[DD-r²SCANH with spin-orbit coupling] KLi2TaO4 in Ama2: E_g^dir − E_g (DD-r2SCANH) = 0.11 eV
[DD-r²SCANH with spin-orbit coupling] sulvanite-type copper tantalum sulfide: E_g^dir − E_g (DD-r2SCANH) = 0.54 eV
[DD-r²SCANH with spin-orbit coupling] rubidium hexafluorotantalate (RbTaF6) in Fm-3m: E_g^dir − E_g (DD-r2SCANH) = 0.00 eV
[DD-r²SCANH with spin-orbit coupling] Ba4Sb2O in I4mm: E_g^dir − E_g (DD-r2SCANH) = 0.00 eV
[DD-r²SCANH with spin-orbit coupling] zinc metaphosphate (ZnP2O6) in C2: E_g^dir − E_g (DD-r2SCANH) = 0.25 eV
[DD-r²SCANH with spin-orbit coupling] Rb2AgIrCl6 in Fm-3m: E_g^dir − E_g (DD-r2SCANH) = 0.00 eV
[DD-r²SCANH] berlinite (aluminum phosphate) in P3121: E_g^dir − E_g (DD-r2SCANH) = 0.09 eV
[DD-r²SCANH with spin-orbit coupling] Cs2BiAuF6 in Fm-3m: E_g^dir − E_g (DD-r2SCANH) = 0.80 eV